Task: estimate the r2SCAN with HSE06 band edges result for crystalline Ta on an a-HfO2 substrate, interfacial oxygen 7 nm⁻² (remark: a learned potential made the glass; doubtful).
Answer: p-type Schottky barrier 4.128 eV

Q: What does r2SCAN+rVV10 give for the PtTe2–1L-HfS2 interface?
A: The unrelaxed work of adhesion is 0.270 J m⁻², the vertical separation dz at the interface is 3.395 Å, the contact work function is 4.372 eV and the VL shift on addition of the two-dimensional layer is 0.747 eV.

Q: What does r2SCAN+rVV10 give for the Pd(100)–1L-arsenene interface?
A: The unrelaxed work of adhesion is 2.143 J m⁻², the vertical separation dz at the interface is 2.077 Å, the contact work function is 5.168 eV and the VL shift on addition of the two-dimensional layer is -0.446 eV.

Task: estimate the r2SCAN+rVV10 with HSE06 band edges result for P63/mmc Ti2AlN(0001) on P-4m2 InGaP2(100) [zincblende (110)] (remark: this method failed a lab check: a barrier's change between two metals on one substrate).
Answer: n-type Schottky barrier 0.63 eV and p-type Schottky barrier 1.15 eV